DFT results

TiPtS4 (P2/m), on the lattice of TiPtSe4
functional: PBE+D3(BJ)
calculated band-gap energy: 0.2 eV

MnAl (Pm-3m), on the lattice of MnFe
functional: optB86b-vdW
net spin moment: 0.8 μB/atom

BF2O3RbZn2 (R32)
functional: AM05
hole effective mass (harmonic mean over directions): 1.998 m_0

InO4SrV (I4mm), 5 GPa
functional: MACE-MPA-0 (machine-learned potential)
atomic volume: 13 Å^3/atom

TiTa2Si6 (C222), -3% uniaxial strain along [010], other dimensions held
functional: LDA
density of states within about 0.2 eV of the Fermi energy: 0.218 states/eV per atom
elastic strain energy: 16.85 meV atom⁻¹
uniaxial tensile stress (negative in compression): -13.68 GPa

GeSiW (I4mm), -3.6% uniaxial deformation along [110]
functional: PBE
atomic volume: 14 Å^3/atom

CuGaSSe (Cc), (100) plane strained biaxially by +1.2%
functional: r2SCAN
hole effective mass (harmonic mean over directions): 0.340 m_0

ordered ZnS0.8Se0.2 (I-4m2)
functional: LDA
atomic volume: 20 Å^3/atom

Nb2ReTi (P2/m), (001) plane strained biaxially by -1.2%
functional: PBEsol
density of states within about 0.2 eV of the Fermi energy: 1.048 states/eV per atom
elastic strain energy: 4.725 meV atom⁻¹
average in-plane stress (tensile positive): -3.497 GPa

AgAl3 (P4/mmm)
functional: LDA
frequency of the lowest Γ-point optical mode (negative values denote imaginary frequencies): 72.74 cm-1

Ba3Nb4Pb3S16 (C2/m)
functional: PBEsol
E_f: -1.0 eV/atom

MoReTe4 (P-6m2)
functional: r2SCAN+rVV10
net spin moment: 0.2 μB/atom